{"compound": "chalcopyrite CuInS2", "space_group": "I-42d", "system": "(110) surface", "method": "r2SCAN", "ionization energy [eV]": 5.2, "experiment": "CuInS2 (I-42d): ionisation energy = 5.05 eV"}
{"compound": "Be2N2Zn", "space_group": "Cmc21", "system": "(110) surface plane", "method": "r2SCAN", "ionization energy [eV]": 6.1}
{"compound": "ZnIn2SnN4", "space_group": "Pmn21", "system": "(110) surface", "method": "r2SCAN+rVV10", "ionization energy [eV]": 5.5}
{"compound": "sulvanite-type copper tantalum sulfide", "system": "(100) surface plane", "method": "r2SCAN", "ionization energy [eV]": 4.8}
{"compound": "Zr3W2N8", "space_group": "Cmce", "system": "(131) surface", "method": "r2SCAN", "ionization energy [eV]": 5.9}
{"compound": "chalcopyrite CuAlSe2", "space_group": "I-42d", "system": "(110) surface", "method": "r2SCAN", "ionization energy [eV]": 5.5}
{"compound": "Li2S3Sn2", "space_group": "C2/m", "system": "(110) surface plane", "method": "r2SCAN+rVV10", "ionization energy [eV]": 4.2}
{"compound": "AlF12Mn2Na5", "space_group": "P21/c", "system": "(010) surface plane", "method": "r2SCAN+U", "ionization energy [eV]": 5.2}